formula & space group & case & functional & remark & result \\
\hline
Ag₃V₄O₁₂ & C2/m & - & r2SCAN meta-GGA & - & crystal density 4.88 g/cm³; cohesive energy Ec 5.12 eV per atom \\
Tm2TiO5 & C2/c & - & HSE06 hybrid DFT & - & crystal density 6.98 g/cm³; signed distance to the hull of all other phases (positive above) 59 meV/atom \\
RhIrP & F-43m & (100) surface & r2SCAN meta-GGA & - & WF 5.02 eV \\
LiAlTe₂ & P-4m2 & (001)-oriented surface & r2SCAN+rVV10 & may be polar & surface energy per unit area 0.92 J/m2 \\